Calculated properties

r²SCAN gives triclinic CaSi2O5 an average phonon frequency of the Ca atoms of 225 cm-1, an average phonon frequency of the Si atoms of 556 cm-1 and an average phonon frequency of the O atoms of 536 cm-1.
r²SCAN predicts that WNb2Ba4O12 [R3m, no. 160] has an average phonon frequency of the Ba atoms of 105 cm-1, an average phonon frequency of the Nb atoms of 254 cm-1, an average phonon frequency of the W atoms of 185 cm-1 and an average phonon frequency of the O atoms of 402 cm-1.
r²SCAN+rVV10 predicts that C2H6O [Pc, no. 7] has an average phonon frequency of the C atoms of 751 cm-1, an average phonon frequency of the H atoms of 1669 cm-1 and an average phonon frequency of the O atoms of 446 cm-1.
r²SCAN predicts that In2CaO4 [Pnma, no. 62] has an average phonon frequency of the Ca atoms of 206 cm-1, an average phonon frequency of the In atoms of 178 cm-1 and an average phonon frequency of the O atoms of 401 cm-1.
r²SCAN+U predicts that elpasolite FeNaRb2F6 has an average phonon frequency of the Rb atoms of 88 cm-1, an average phonon frequency of the Na atoms of 215 cm-1, an average phonon frequency of the Fe atoms of 284 cm-1 and an average phonon frequency of the F atoms of 257 cm-1.
r²SCAN gives CrAlPdO6 [P4_2nm, no. 102] a phonon band center of 442 cm-1, a Debye temperature from the mean phonon frequency of 849 K, a largest gap in the phonon spectrum of 24 cm-1, a zero-point vibrational energy of 82.3 meV atom⁻¹ and a constant-volume specific heat capacity at 298 K of 0.547 J g⁻¹ K⁻¹.
r²SCAN predicts that MnCrAs [P4/nmm, no. 129] has an average phonon frequency of the Cr atoms of 182 cm-1, an average phonon frequency of the Mn atoms of 136 cm-1 and an average phonon frequency of the As atoms of 161 cm-1.
r²SCAN gives ZnBaOS [Cmcm, no. 63] an average phonon frequency of the Ba atoms of 95 cm-1, an average phonon frequency of the Zn atoms of 176 cm-1, an average phonon frequency of the O atoms of 320 cm-1 and an average phonon frequency of the S atoms of 231 cm-1.
r²SCAN gives α-V2Cu2O7 an average phonon frequency of the Cu atoms of 189 cm-1, an average phonon frequency of the V atoms of 406 cm-1 and an average phonon frequency of the O atoms of 431 cm-1.
r²SCAN predicts that AlBeLa3S7 [P6_3, no. 173] has an average phonon frequency of the La atoms of 104 cm-1, an average phonon frequency of the Be atoms of 457 cm-1, an average phonon frequency of the Al atoms of 268 cm-1 and an average phonon frequency of the S atoms of 229 cm-1.
r²SCAN+U gives Ni2MgO3 [P-3m1, no. 164] an average phonon frequency of the Mg atoms of 347 cm-1, an average phonon frequency of the Ni atoms of 231 cm-1 and an average phonon frequency of the O atoms of 432 cm-1.
r²SCAN gives FeSr3N3 [P6_3/m, no. 176] a phonon band center of 271 cm-1, a Debye temperature from the mean phonon frequency of 519 K, a largest gap in the phonon spectrum of 214 cm-1, a zero-point vibrational energy of 50.3 meV atom⁻¹ and a constant-volume specific heat capacity at 298 K of 0.408 J g⁻¹ K⁻¹.